DFT results

compound & symmetry & method & density [g/cm³] & energy above competing phases [meV/atom] & cohesive energy [eV/atom] \\
\hline
RbAcMo2O8 & I4/m & r²SCAN & 5.06 & 23 & 5.80 \\